Simulation summary

Calculations on ThPt2O4 (I41/a) with r2SCAN+rVV10 yield a mass density of 12.63 g/cm³, an energy relative to competing phases of 114 meV/atom and an E_coh of 6.30 eV per atom.